{"compound": "H-elimination step BH₂N(C(CH₃)(NCH₃))(CH₃)(ad) → BHN(C(CH₃)(NCH₃))(CH₃)(ad) + H(ad) on Rh(111)", "method": "harmonic transition-state theory on rev-vdW-DF2", "remark": "this method missed its lab check on barriers; a lower, chelated state may have been missed", "base-10 logarithm of the forward reaction rate constant in s⁻¹ at 200 °C": 13.0, "base-10 logarithm of the forward reaction rate constant in s⁻¹ at 300 °C": 13.1, "base-10 logarithm of the forward reaction rate constant in s⁻¹ at 400 °C": 13.1}